1. monoclinic HfO2(010) between Mo(110) electrodes with 5.6 more O per nm², O atom (bonded to 3 Hf at 2.07 to 2.13 Å; 2.3 Å from the defect's centre; 3.7 Å into the monoclinic HfO2(010) from the electrode's outer plane) at an O vacancy (1.7 Å into the monoclinic HfO2(010) from the electrode's outer plane) in a stack: PBEsol ΔSCF on r2SCAN geometries (remark: atoms' shifts narrowly missed their lab check; one small model of the interface; the shift's zero is unsure by a few tenths of an eV) binding-energy shift of the O 1s photoelectron line from its mean position in defect-free m-HfO2(010) at 3–5.5 Å from the metal -0.13 eV, initial-state O 1s binding-energy shift with respect to the mean peak position 3–5.5 Å from the metal in monoclinic HfO2(010) without the defect 0.11 eV, total minus initial-state O 1s binding-energy shift, both referenced to the average 3–5.5 Å from the metal in monoclinic HfO2(010) without the defect -0.24 eV
2. bare, unpassivated (110) InP, C atom (bonded to 3 H and Si; one of 2 alike) of intact adsorbed SiMe2(NMe2)2, surface coverage 0.68 nm⁻²: r2SCAN on r2SCAN+rVV10 geometries Bader charge on C in the ground state -0.72 e, atoms-in-molecules (AIM) charge on C with the core vacancy present and its charge counted -1.41 e, extra electrons in the adsorbate's Bader volumes with the core hole relative to the ground state (overestimate of charge transfer) 0.13, range (max − min) of C 1s shifts over like atoms in the initial-state approximation 0.14 eV
3. polar orthorhombic (Pca21) ZrO2 with V on 6.25% of the cation sites and N on 3.12% of the anion sites, stress-free, one quasi-random Zr30V2O62N2 cell: HSE (remark: not checked against measurements) one third of the trace of the optical dielectric tensor 4.80
4. Si(100)-(2×1), with one H on each dimer atom, reaction Si-H* + SiH2(NEt2)2 → Si-NEt2* + SiH3(NEt2) (ligand's swap with surface hydrogen), 1.18 nm² cell: transition-state theory on r2SCAN+rVV10 (remark: not checked against measurements; a higher saddle may lie on the way; a lower path may exist; crowded by its periodic images) lg(k/s⁻¹) for passage over the barrier from the adsorbed state at 100 °C -4.8, lg(k/s⁻¹) for passage over the barrier from the adsorbed state at 200 °C -1.3, lg(k/s⁻¹) for passage over the barrier from the adsorbed state at 300 °C 1.0, lg(k/s⁻¹) for passage over the barrier from the adsorbed state at 400 °C 2.7
5. F_O in amorphous Ga-Zn oxide (Ga:Zn = 1:2), O site, originally CN = 4 with r(O–Ga) = 1.89, 1.95 Å and r(O–Zn) = 2.09, 2.15 Å, E_C − E_F = 0, w.r.t. ½F2 and ½O2: HSE06 (relaxed in HSE06) (remark: a learned potential made the glass; not checked against measurements; one site in one model; may include the glass's own relaxation) formation energy at charge +1 -0.32 eV, formation energy at charge -1 -0.06 eV
6. amorphous InGaZnO_x (In/Ga/Zn molar ratio 5/1/3), hydroxyl's O at interstitial H (charge +1): LAK with a full core hole on r2SCAN geometries (remark: such values missed their lab check; a learned potential made the glass; some sites aren't minima in HSE06; some sites include a lasting rearrangement of the glass) site-averaged O K-edge XANES onset energy (25 sites, 0.25 Mb cross-section criterion, 1 eV broadening, energy scale aligned with the measured ZnO peak) 533.34 eV, min E_onset of the O K edge (25 sites, σ_abs = 0.25 Mb, broadening 1 eV, aligned to exp. ZnO peak) 532.47 eV, photon energy at which the O K-edge absorption cross-section rises to 0.25 Mb (highest of 25 sites, 1 eV broadening, calibrated on the experimental ZnO peak) 533.99 eV, 1σ spread in the O K-edge onset energy across 25 sites 0.43 eV, photon energy at which the O K-edge cross-section first reaches 0.25 Mb, averaged over the 8 sites bonded to 2 In and 1 Zn (1 eV broadening, calibrated to the measured ZnO peak) 533.27 eV, mean O K-edge absorption onset over the 7 sites bonded to 3 In (cross-section threshold 0.25 Mb, 1 eV broadening, calibrated to the measured ZnO peak) 533.01 eV
7. amorphous In-Zn mixed oxide with a molar In-to-Zn ratio of 5:1, In atom (neighbours O at 2.06, 2.14, 2.18 and 2.24 Å; nearest metal In at 3.29 Å; 1.95 Å from the defect) with the most spin in its sphere at an O vacancy with one H 2.5 Å away (charge 0; as H on metal; the missing O was bonded to 3 In and 1 Zn; the metals nearest to the vacant site are In at 2.0 Å, In at 2.4 Å, In at 2.5 Å, In at 2.5 Å and Zn at 3.7 Å): HSE06 on r2SCAN geometries (remark: a learned potential made the glass; it may ionize in a larger cell; this form is never the stable one in HSE06) s-channel spin population in the atom's projector augmented-wave sphere 0.128 electrons, l = 1 projected spin population in the atom's PAW augmentation sphere 0.081 electrons, d spin density integrated over the atom's PAW sphere 0.006 electrons
8. the aqueous cleavage of the Hf-O bond of Hf(OH)3-OHf(OH)3 (a cluster model of HfO2) by F⁻, 2 further explicit waters, etchant at 1 mol/L, a path on which the metal first binds the new group: ωB97M-V/C-PCM//B3LYP-D4 (remark: this method missed its lab check; includes the metal's uptake of water; the metal may hold too few waters; forms with a further bridge, which can be much lower, were left out) Gibbs energy change ΔG for forming the prereaction complex from the separated reactants at 25 °C -84.3 kJ/mol, relative Gibbs energy of TS1 (Hf-F formation, 25 °C, separated reactants taken as zero) -74.3 kJ/mol, Gibbs free energy of the first intermediate (bond intact, new non-water ligand on the metal) relative to the separated reactants at 25 °C -158.7 kJ/mol, ΔG of TS2 vs. separated reactants (H transfer, 25 °C) -104.4 kJ/mol, ΔG(separated reactants → Int2) at 25 °C, with the bond still intact and a new ligand other than water on the metal -164.5 kJ/mol, G_rel of the 3rd TS (Hf–O bond scission with H transfer, T = 25 °C, zero at isolated reactants) -100.3 kJ/mol
9. GaAlAs2 (P-4m2) with Zn on 6.25% of the Al sites (6.8×10²⁰ cm⁻³), ordered alloy, periodic array of neutral dopants, at the undoped r2SCAN lattice, site symmetry -42m: r²SCAN (remark: not checked against measurements) average Zn nearest-neighbor distance 2.440 angstrom, displacement of the Zn atom from its ideal lattice site 0.00 angstrom, average first-nearest-neighbor (1NN) distance at the host site prior to substitution 2.454 angstrom
10. AlH(CH3)2(ad) → Al(CH3)2(ad) + H(ad) on Al/Sc-terminated Al3Sc(111) precovered with 10.3 × 10¹⁴ Sc atoms/cm², supercell area of 1.16 nm²: optB88-vdW//rev-vdW-DF2 (remark: the same calculation in rev-vdW-DF2 missed its lab check on clean surfaces' barriers; the program warned about an electronic state) reverse activation barrier from the separately adsorbed products 0.66 eV
11. CH3CH2CH3(ads) → CH3CHCH3(ads) + H(ads) on Ti5Si3(0001) with mixed Si/Ti termination: RPBE//rev-vdW-DF2 (remark: the program warned about an electronic state; the reactant is unbound in this method, so this means little) forward activation barrier from the adsorbed reactant 0.78 eV
12. SrF2 surface with (111) orientation, reaction Sr(NH2)* + F* → Sr vacancy + SrF(NH2)(g) at a top Sr atom (originally bonded to 7 F), 1.29 nm² supercell: ωB97M-V//r2SCAN+rVV10 (remark: not checked against measurements) E_des of the etch product 6.54 eV